Calculated properties

DFT-r2SCAN predicts that a neutral Zr vacancy (12-fold site) in Zr3B4 (Immm) (35-atom cell, B-rich) has a formation energy E_f of 4.3 eV. DFT-HSE06 predicts that the neutral Fe_Ga defect (next to 4 Fe and 8 Rh) in FeRh4AuGa2 (P4/mmm, No. 123) (supercell size: 32 atoms) has a density of electronic states g(E) within roughly 0.4 eV on either side of the Fermi level of 0.347 states/eV per atom, a near-E_F spin polarization of -27.76 %, a net spin magnetisation per cell of 26.6 Bohr magnetons and a largest atomic spin magnetic moment of 3.650 Bohr magnetons.